{"formula": "monoclinic Nb2TiWO8", "sg": "Cm", "case": "ε_[001] = +0.75%, uniaxial", "xc": "r2SCAN meta-GGA", "longest distance from Ti to its first shell of neighbours [Å]": 2.272, "mean transverse strain [%]": -0.138}
{"formula": "orthorhombic perovskite BaTiO3", "case": "-2.4% (001) biaxial strain", "xc": "DFT (PBEsol)", "longest distance from Ti to its first shell of neighbours [Å]": 2.148, "strain normal to the (001) plane [%]": 1.420}
{"formula": "orthorhombic NbTi3Si2Ge2", "sg": "Pmmm", "case": "ε_[001] = +2%, uniaxial", "xc": "r2SCAN meta-GGA", "longest distance from Ti to its first shell of neighbours [Å]": 2.989, "mean transverse strain [%]": -0.832}
{"formula": "orthorhombic Ti3Cu2Al", "sg": "Pmmn", "case": "ε_[010] = +1.6%, uniaxial", "xc": "r2SCAN meta-GGA", "longest distance from Ti to its first shell of neighbours [Å]": 3.025}
{"formula": "orthorhombic ordered Hf0.5Ti0.5WO4", "sg": "Cmm2", "case": "+1.5% (001) biaxial strain", "xc": "DFT (PBE)", "longest distance from Ti to its first shell of neighbours [Å]": 2.161, "strain normal to the (001) plane [%]": -1.494}
{"formula": "orthorhombic TiW", "sg": "Cmmm", "case": "ε_[010] = +1.5%, uniaxial", "xc": "DFT (PBEsol)", "longest distance from Ti to its first shell of neighbours [Å]": 2.769, "mean transverse strain [%]": -0.537}
{"formula": "orthorhombic BaHfTi2O7", "sg": "Imma", "xc": "r2SCAN meta-GGA", "longest distance from Ti to its first shell of neighbours [Å]": 2.049}
{"formula": "Hf2NbTi3C6", "sg": "C2/m", "case": "-3.6% biaxial strain in the (001) plane", "xc": "r2SCAN meta-GGA", "longest distance from Ti to its first shell of neighbours [Å]": 2.260, "strain normal to the (001) plane [%]": 1.845}
{"formula": "monoclinic ordered Hf0.5Ti0.5MoSi4", "sg": "Pm", "case": "-1.6% (100) biaxial strain", "xc": "r2SCAN meta-GGA", "longest distance from Ti to its first shell of neighbours [Å]": 2.902, "strain normal to the (100) plane [%]": 1.753}
{"formula": "TiPdSi2", "sg": "P21/m", "case": "at 3 GPa", "xc": "DFT (PBEsol)", "longest distance from Ti to its first shell of neighbours [Å]": 2.718, "change in volume [%]": -1.914}
{"formula": "orthorhombic Ti2MoN3", "sg": "Immm", "xc": "r2SCAN meta-GGA", "longest distance from Ti to its first shell of neighbours [Å]": 2.140}
{"formula": "orthorhombic ordered Hf0.25Ti0.75O2", "sg": "Cmmm", "case": "-1.5% (100) biaxial strain", "xc": "r2SCAN meta-GGA", "longest distance from Ti to its first shell of neighbours [Å]": 1.978, "strain normal to the (100) plane [%]": 0.591}
{"formula": "orthorhombic TiF2Cl2", "sg": "Cmmm", "case": "-0.5% (010) biaxial strain", "xc": "r2SCAN+D3(BJ)", "longest distance from Ti to its first shell of neighbours [Å]": 1.933, "strain normal to the (010) plane [%]": 0.108}
{"formula": "monoclinic ordered Hf0.5Ti0.5O2", "sg": "C2", "case": "+1% (001) biaxial strain", "xc": "DFT (PBEsol)", "longest distance from Ti to its first shell of neighbours [Å]": 2.114, "strain normal to the (001) plane [%]": -1.212}
{"formula": "orthorhombic HfTi2O6", "sg": "C222", "case": "at a pressure of 4 GPa", "xc": "DFT (PBE)", "longest distance from Ti to its first shell of neighbours [Å]": 1.801, "change in volume [%]": -5.068}
{"formula": "monoclinic TiSiO4", "sg": "C2", "case": "+1% (010) biaxial strain", "xc": "DFT (PBEsol)", "longest distance from Ti to its first shell of neighbours [Å]": 1.821, "strain normal to the (010) plane [%]": 0.383}